When a W substitutional (W_Si) in diamond cubic elemental silicon [Fd-3m] (charge 0, spin 1, about Td symmetry, nucleus: Si with 4 Si at 2.36 Å, 3.88 Å from the atom with the most spin, mean of 12 alike) is calculated with HSE06, the local spin population from Voronoi analysis is 0.017 electrons, the s contribution to the site's PAW-sphere spin magnetisation is 0.004 electrons and the p-projected spin magnetization within the atom's PAW sphere is 0.006 electrons.

When Al on Ga's site with added F near the interface of amorphous SiO2 on amorphous InGaZnO4 (model 2) (4.1 Å into the amorphous InGaZnO4 from interface 1) is calculated with HSE06 (remark: one site in one model; includes a wider rearrangement of the stack; not checked against measurements), the fluorine binding energy (positive when bound, relative to the free atom) for EF at the top of the valence band of amorphous InGaZnO4 is 3.24 eV, the Eb(F) at EF = midgap of a-InGaZnO4 (vs. free F atom, Eb > 0 means bound) is 2.18 eV and the binding energy Eb referenced to an isolated F atom, positive for a bound state, for the Fermi level at the conduction band minimum of amorphous InGaZnO4 is 3.49 eV.

We ran ωB97M-V//ωB97X-D3(BJ) on gaseous V(NH2) (name: amidovanadium) and found that its ΔE for cation relaxation from the neutral equilibrium structure is -0.04 eV and its E(anion//anion) − E(anion//neutral) is -0.02 eV.

When an O atom (bonded to 1 Ga and 2 Zn; 3.90 Å from the defect) at interstitial H (charge +1; as a hydroxyl; nearest metals Ga at 2.4 Å, Zn at 2.4 Å, Zn at 2.6 Å, Ga at 3.2 Å and Zn at 3.4 Å) in amorphous indium gallium zinc oxide with an atomic ratio of In:Ga:Zn = 1:3:6 is calculated with r2SCAN (remark: such values missed their lab check; a learned potential made the glass), the oxygen-17 quadrupolar coupling C_Q is 4.90 MHz and the quadrupolar asymmetry parameter ηQ is 0.54.

We ran r2SCAN + Landauer transport on a junction of two fcc Cu(111) electrodes with 7.5 O atoms per nm² between them (written bottom/top, close-packed rows ∥, the two leads aligned with each other) (remark: this method missed its lab check on sharp joins of pure metals; an idealized interface) and found that its area-normalized resistance is 1.27 fΩ m², its mean electron reflectance is 58.7 % and its area-normalized Landauer conductance is 0.4607 ×10¹⁵ S/m².

When the band of the antisymmetric deformation of CH3 bonded to N (the higher in wavenumber of 2 such; 3 modes per cell) at the reacting site after the step O-Hf(C5H5)(NMe2)2* → O-HfH(C5H5)(NMe2)* + MeN=CH2 (earlier: HfCp(NMe2)3 binds at O-H and loses NMe2 as HNMe2) on alpha-cristobalite SiO2 (101) surface carrying 4.9 × 10¹⁴ single silanols/cm² (cell area 1.6 nm²) is calculated with PBEsol (remark: such values missed their lab check in r2SCAN+rVV10; the product may have lower forms), the intensity-weighted mean harmonic frequency is 1423 cm⁻¹.

When a C atom (in CH2O; bonded to 2 H and O, and to O of the surface) of reacted HCHO (turned into CH3O2 (with OH from the slab, on Hf)) on amorphous HfO2 with a surface OH density of 6.7 nm⁻² (areal coverage of 0.84 per square nanometer) is calculated with r2SCAN+rVV10 (remark: one small patch, and a learned potential made the glass; other products may be lower), the min. C-H bond distance is 1.09 angstrom, the largest bonded C–H distance is 1.10 angstrom, the internuclear distance of the carbon-oxygen bond is 1.42 angstrom, the C(adsorbate)-O(surface) bond distance is 1.39 angstrom and the Δz above the uppermost heavy atom of the adsorbate-free surface is -0.6 angstrom.

When the reaction O-H* + AlMe2(OiPr) → O-AlMe(OiPr)* + CH4 (AlMe2(OiPr) = isopropoxodimethylaluminium) at a full inhibitor layer of (dimethylamino)trimethylsilane (bound by SiMe3(NMe2) + H* → SiC3H9* + C2H7N; 2.7 per nm²) on OH-terminated amorphous Al2O3 (7.2 OH nm⁻²) (1.11 nm² supercell) is calculated with HSE06-D3(BJ)//r2SCAN+rVV10 (remark: not checked against measurements; one patch of a glass that a learned potential made; the slab has a lower form), the transition-state energy relative to the separated reactants is 0.04 eV, the activation barrier relative to the adsorbed state is 1.33 eV, the ΔE‡ shift of the TS level by the inhibitor (inhibited − uninhibited, best site on each) is 1.92 eV, the ΔE_rxn (separated reactants → adsorbed products) is -2.19 eV and the overall reaction energy, separated reactants to separated products is -2.05 eV.

We ran PBE0-D3(BJ)//ωB97X-D3(BJ) on the Zn(OCH2CF3) + Cl⁺ + 2e⁻ channel in the electron ionization of gas-phase ZnCl(OCH2CF3) (remark: not checked against measurements) and found that its 0 K thermochemical limit for the reaction is 17.35 eV.

When an O atom (neighbours Ga at 1.92 Å (which has 4 O), Zn at 2.16 Å (4 O), In at 2.20 Å (5 O), In at 2.25 Å (5 O)) in amorphous indium gallium zinc oxide with an atomic ratio of In:Ga:Zn = 5:1:6 (pristine, quenched model 2, 1 eV broadening, energies calibrated against the measured ZnO peak) is calculated with r2SCAN with half a core hole (remark: not checked against measurements; a learned potential made the glass), the O K-edge absorption intensity at the top of peak 1 of 2 (as a cross section) is 1.18 Mb and the oxygen K-edge photoabsorption cross section at peak 2 of 2 is 1.14 Mb.

When the gas-phase dissociative electron attachment e⁻ + SnH2(tBu) → SnH(tBu)⁻ + H is calculated with r2SCAN-D4//ωB97X-D3(BJ) (remark: not checked against measurements), the 0 K thermochemical limit for the reaction is 0.90 eV.

When the reaction Ru(chd)(CO)3* → Ru(chd)(CO)2* + CO* on Ru(0001) precovered with 5.0 O per nm² (1.59 nm² cell, chd: 1,3-cyclohexadiene) is calculated with rev-vdW-DF2 (remark: this method missed its lab check on clean surfaces' barriers), the activation barrier relative to the adsorbed reactant is 0.20 eV, the apparent activation energy relative to the gas-phase reactant is -2.80 eV and the transition-state energy relative to that on the clean surface, both referenced to the gas phase is 0.73 eV.

When Bi-doped InP (F-43m, 6.25% of P sites substituted, 1.2×10²¹ cm⁻³) (ordered neutral dopants, r2SCAN+rVV10 lattice parameters of the pristine host, spin-orbit coupling neglected) is calculated with TASK on r2SCAN geometries (remark: the same calculation in HSE06 missed its lab check), the theoretical doping-induced band gap change between the host-like band edges is -0.211 eV.

When an O atom (bonded to 1 Ga and 2 Zn; 3.68 Å from the defect) at an O vacancy (charge 0; the missing O was bonded to 2 In and 2 Zn; nearest metals In at 1.8 Å, In at 2.2 Å, Zn at 2.5 Å and Zn at 2.6 Å) in reduced-density amorphous InGaZnO4 (ρ = 5.24 g cm⁻³) is calculated with HSE06 on r2SCAN geometries (remark: such values missed their lab check; a learned potential made the glass), the oxygen-17 quadrupolar coupling C_Q is 5.27 MHz.

When a metal with a share of the trapped electrons at an O vacancy holding one H (charge -1; with two electrons trapped on metals) in amorphous In-Ga oxide (In:Ga = 3:1) is calculated with r2SCAN ΔSCF (remark: not checked against measurements; a learned potential made the glass; without the cell's charged background, about 0.2 eV higher per unit of positive charge; most sites may ionize in a larger cell; most sites are probably less stable than at charge +1), the mean Ga 2p core-level binding-energy shift over 6 Ga sites (relative to the Ga mean in the defect-free film) is -0.44 eV, the lowest Ga 2p chemical shift from the mean gallium binding energy in the defect-free film (6 sites where the atom is gallium) is -0.73 eV and the Ga 2p core-level binding energy shift relative to the Ga average in the defect-free film (maximum over 6 sites where the atom is Ga) is -0.09 eV.

When a Ga atom (bonded to 5 O; 3.30 Å from the defect) at interstitial H (charge -1; as a hydroxyl; nearest metals Zn at 2.5 Å, Ga at 2.6 Å, In at 2.8 Å, In at 2.9 Å and In at 3.0 Å) in amorphous indium gallium zinc oxide with an atomic ratio of In:Ga:Zn = 2:3:1 is calculated with LAK on r2SCAN geometries (remark: such values missed their lab check; a learned potential made the glass; metals trap two of the electrons, and in HSE06 such forms are almost never as stable as charge +1; includes a lasting rearrangement of the glass), the quadrupole interaction constant C_Q of the ⁷¹Ga nucleus is 17.2 MHz.

When a Zn atom (bonded to 4 O; 3.87 Å from the defect) at an O vacancy holding one H (charge +1; as H on metal; the missing O was bonded to 1 In and 2 Ga; nearest metals Ga at 1.9 Å, Ga at 1.9 Å, In at 2.7 Å, Zn at 3.4 Å and In at 3.5 Å) in amorphous In-Ga-Zn oxide (In:Ga:Zn = 1:3:2) is calculated with r2SCAN (remark: such values missed their lab check; a learned potential made the glass), the QCC C_Q for Zn-67 is -28.1 MHz and the quadrupolar asymmetry parameter ηQ is 0.36.

We ran harmonic transition-state theory on RPBE//rev-vdW-DF2 on the reaction dmap* → CH3N(CH2)CH2CH(CH3)O* + H* on Ni(111) (dmap: 1-dimethylamino-2-propoxide) and found that its log10 of the forward rate constant in s⁻¹ at 200 °C is 2.9, its log10 of the forward rate constant in s⁻¹ at 300 °C is 4.6, its log10 of the forward rate constant in s⁻¹ at 400 °C is 5.9 and its 300 °C reverse rate constant per site at unit coverages, log10(k/s⁻¹) is 6.1.

When Au on Ge's site in GeSi3 [P-4m2] (an ordered alloy) is calculated with G0W0@r2SCAN + r2SCAN relaxation energies (remark: spin-orbit coupling matters here, and is left out; less sure for a partly filled d or f shell; not converged with the cell's size; not checked against measurements), the trap level Et − Ev (0/+1) is 0.30 eV and the trap level Et − Ev (−1/0) is 0.64 eV.

When the gas-phase dissociative ionization e⁻ + TiCl3(NH3) → TiCl3⁺ + NH3 + 2 e⁻ is calculated with PBE0-D3(BJ)//ωB97X-D3(BJ) (remark: not checked against measurements), the 0 K thermochemical limit for the reaction is 10.25 eV.

We ran CCSD(T)//ωB97X-D3(BJ) on the dissociation of an isolated RuHF molecule into RuH and F⁻ upon capture of a free electron (remark: not checked against measurements; a ground state's spin is unsure) and found that its 0 K thermochemical limit for the reaction is 1.15 eV.

We ran r2SCAN + SOC on YPdPb [P-62m] (r2SCAN structure) and found that its vF (Fermi-surface average) is 4.86 ×10⁵ m/s.

We ran rev-vdW-DF2 on adsorbed CH2C(CH)OH on Rh(111) (remark: this method missed its lab check) and found that its formation energy relative to CH4(g), H2O(g) and H2(g) is 2.70 eV.

We ran r2SCAN+rVV10 on the etch step (*N)2(*NH)SiF + H2O(g) → (*N)2SiF(OH)···*NH2 (H2O adding across the Si-N back bond (to *NH)) on β-Si3N4(0001) terminated with 6.0 NH2/nm² and 6.0 NH/nm² (1.50 nm² surface cell) and found that its Si-O separation at the saddle point (bond formed in the reaction) is 1.91 angstrom, its N-H separation at the saddle point (bond formed in the reaction) is 1.32 angstrom, its oxygen-hydrogen distance in the transition-state geometry, for the bond that breaks is 1.15 angstrom and its lower bound on the imaginary frequency of the transition state is 985 cm⁻¹.

When an O vacancy (charge +1; the missing O was bonded to 2 Ga and 1 Zn; nearest metals Ga at 1.6 Å, Ga at 1.7 Å, Zn at 2.2 Å, Ga at 2.9 Å and Ga at 3.2 Å) in amorphous Ga-Zn oxide (Ga:Zn = 5:1) is calculated with HSE06 (remark: not checked against measurements; a learned potential made the glass), the relative energy referenced to the average of the two adjacent charge states (if positive, not stable at any Fermi level) is 0.97 eV.

We ran ωB97M-V//ωB97X-D3(BJ) on the gas-phase ion-pair formation e⁻ + ZnH(OiPr) → ZnH⁻ + OiPr⁺ (rearranged) + e⁻ (remark: not checked against measurements; unsure, as CCSD(T) disagrees) and found that its 0 K thermochemical limit for the reaction is 8.50 eV.

When the surface reaction CCC_ads → C2_ads + C_ads over Mo(111) is calculated with optB88-vdW//rev-vdW-DF2 (remark: not checked against measurements), the ΔrE for separately adsorbed species is -1.02 eV.

We ran optB88-vdW//rev-vdW-DF2 on SiH2SiH2 adsorbed on Si-terminated ZrSi2(021) (axes c < a < b) (remark: the same calculation in rev-vdW-DF2 missed its lab check) and found that its reaction energy of formation from gaseous SiH4 and gaseous H2 is -1.82 eV.

When gaseous MgH(OiPr) (name: hydrido(isopropoxo)magnesium) is calculated with ωB97M-V//ωB97X-D3(BJ), the Mg 3s character of the added electron's orbital in the geometry-optimised anion is 41 %, the H 1s character of the added electron's orbital in the geometry-optimised anion is 14 %, the fraction of the relaxed anion's excess-electron orbital outside the occupied free-atom shells is 41 % and the r.m.s. radius of the attached electron's orbital in the geometry-optimised anion is 2.7 angstrom.

We ran PBEsol on monoclinic Hf0.5Zr0.5O2 (P21/c) alloyed with Ce at 6.25% of the metal sites (+3% biaxial strain relative to the polar phase's (111) plane, lowest-energy orientation for this phase, one Hf15Zr15Ce2O64 SQS cell) (remark: not checked against measurements) and found that its film energy relative to the polar orthorhombic phase (Pca2_1) film is -48.0 meV per formula unit.

When the gas-phase ion-pair formation e⁻ + GaH2(NMe2) → GaH(NMe2)⁺ + H⁻ + e⁻ is calculated with PBE0-D3(BJ)//ωB97X-D3(BJ) (remark: not checked against measurements), the 0 K thermochemical limit for the reaction is 9.34 eV.

We ran PBEsol on w-AlN:(Si,C) with Si substituting 8.33% of cations and C substituting 8.33% of anions (zero stress, one Al44Si4C4N44 special quasirandom structure (SQS)) (remark: the same calculation in r2SCAN+rVV10 missed its lab check) and found that its kt² is 7.6 %.